First-principles data

crystal  system  method  remark  result
O vacancy with 2 added F atoms near the amorphous Al2O3/amorphous InGaZn4O7 interface  6.4 Å into the amorphous InGaZn4O7 from interface 1  HISS  one site in one model; a lower structure may be missing; not checked against measurements  ΔE_pass relative to F2 molecules, EF at mid-gap of a-InGaZn4O7 (negative = exothermic) -6.27 eV; ΔE_rxn for passivation from 2 HF releasing H2 (exothermic negative), at mid-gap EF of amorphous InGaZn4O7 -0.19 eV
F-decorated O vacancy near the interface of amorphous Al2O3 on amorphous InGaZnO4  0.7 Å into the amorphous InGaZnO4 from interface 2  HSE06  one site in one model; a lower structure may be missing; not checked against measurements  ΔE_pass relative to F2 molecules, EF at mid-gap of a-InGaZnO4 (negative = exothermic) -3.71 eV; reaction energy of passivation by HF with release of 1/2 H2, Fermi level at midgap of amorphous InGaZnO4 (negative = exothermic) -0.81 eV
an O vacancy with added 2 F near the interface of amorphous SiO2 on amorphous InGaZnO4  3.3 Å into the amorphous InGaZnO4 from interface 1  HSE06  one site in one model; includes a wider rearrangement of the stack; a lower structure may be missing; not checked against measurements  ΔE_pass relative to F2 molecules, EF at mid-gap of a-InGaZnO4 (negative = exothermic) -4.27 eV; ΔE_rxn for passivation from 2 HF releasing H2 (exothermic negative), at mid-gap EF of amorphous InGaZnO4 1.54 eV
F-decorated O vacancy near the interface of amorphous Al2O3 on amorphous In3GaZn2O8  0.4 Å into the amorphous Al2O3 from interface 1  HISS  one site in one model; a lower structure may be missing; not checked against measurements  ΔE_pass relative to F2 molecules, EF at mid-gap of a-In3GaZn2O8 (negative = exothermic) -2.93 eV; reaction energy of passivation by HF with release of 1/2 H2, Fermi level at midgap of amorphous In3GaZn2O8 (negative = exothermic) 0.11 eV
O vacancy with 2 added F atoms near the amorphous HfO2/amorphous InGaZn4O7 interface  1.0 Å into the amorphous HfO2 from interface 1  HISS  one site in one model; the defect moves or rebonds away from this site; a lower structure may be missing; not checked against measurements  ΔE_pass relative to F2 molecules, EF at mid-gap of a-InGaZn4O7 (negative = exothermic) -4.33 eV; ΔE_rxn for passivation from 2 HF releasing H2 (exothermic negative), at mid-gap EF of amorphous InGaZn4O7 1.75 eV
F added to a threefold-coordinated C atom (bonded to three Si) near the 4H-SiC(11-20)–SiO2 interface  0.9 Å into the 4H-SiC from interface 1  r²SCAN  one site in one model; the site was built around H, so may be tight; a lower structure may be missing; not checked against measurements  energy change on passivation with the atomic chemical potential set by F2 molecules and the Fermi level at the center of the 4H-SiC bandgap (negative if energy is released) -2.83 eV; passivation reaction energy (negative if exothermic) from HF, releasing 1/2 H2 (Fermi level at mid-gap of 4H-SiC) -0.02 eV
an O vacancy with added F near the interface of amorphous Al2O3 on bixbyite In2O3(001)  0.0 Å into the bixbyite In2O3 from interface 1  r²SCAN  one site in one model; not checked against measurements  passivation energy (negative if exothermic) referenced to molecular F2, for EF at mid-gap in bixbyite In2O3 -5.22 eV; passivation reaction energy (negative if exothermic) from HF, releasing 1/2 H2 (Fermi level at mid-gap of bixbyite In2O3) -2.40 eV
a Si dangling bond (backed by three O) with added F near the interface of SiO2 on Si(001) (model 4)  3.3 Å into the amorphous SiO2 from interface 1  r²SCAN  one site in one model; its depth differs with its charge; the site was built around H, so may be tight; a lower structure may be missing; not checked against measurements  energy of the passivation reaction with respect to free F2 molecules, for a Fermi level at the center of the Si bandgap (negative values exothermic) -6.10 eV; HF passivation energy E_pass with 1/2 H2 evolved (EF = Ev + Eg/2 of Si, exothermic if negative) -3.28 eV
O vacancy with added F near the interface of amorphous Al2O3 on β-Ga2O3(-201)  1.1 Å into the β-Ga2O3 from interface 1  r²SCAN  one site in one model; not checked against measurements  passivation reaction energy (negative if exothermic) exchanging atoms with F2 molecules (Fermi level at mid-gap of β-Ga2O3) -5.10 eV; passivation reaction energy (negative if exothermic) from HF, releasing 1/2 H2 (Fermi level at mid-gap of β-Ga2O3) -2.28 eV
F-decorated •Ge≡Ge_3 center in the near-interface region of a SiO2/Ge(001) stack  0.7 Å into the Ge from interface 1  HISS  one site in one model; the site was built around H, so may be tight; a lower structure may be missing; not checked against measurements  energy of the passivation reaction with respect to free F2 molecules, for a Fermi level at the center of the Ge bandgap (negative values exothermic) -3.75 eV; HF passivation energy E_pass with 1/2 H2 evolved (EF = Ev + Eg/2 of Ge, exothermic if negative) -0.71 eV
Si_DB–F complex (Si back-bonded to Ge, O and Si) close to the interface of the HfO2/SiO2 bilayer with Si0.5Ge0.5(001) fully strained to Si  0.4 Å into the Si0.5Ge0.5 from interface 4, the lower (001) face of Si0.5Ge0.5 against SiO2  r²SCAN  one site in one model; the site was built around H, so may be tight; a lower structure may be missing; not checked against measurements  energy of reaction for passivation, with the atomic chemical potential fixed by F2 molecules and EF at the centre of the Si0.5Ge0.5 band gap (negative if energy is released) -5.50 eV; passivation reaction energy (negative if exothermic) from HF, releasing 1/2 H2 (Fermi level at mid-gap of Si0.5Ge0.5) -2.69 eV
F-decorated O vacancy near the interface of amorphous HfO2 on amorphous InGa3Zn2O8  1.0 Å into the amorphous HfO2 from interface 1  HSE06  one site in one model; includes a wider rearrangement of the stack; a lower structure may be missing; not checked against measurements  ΔE_pass relative to F2 molecules, EF at mid-gap of a-InGa3Zn2O8 (negative = exothermic) -2.42 eV; reaction energy of passivation by HF with release of 1/2 H2, Fermi level at midgap of amorphous InGa3Zn2O8 (negative = exothermic) 0.49 eV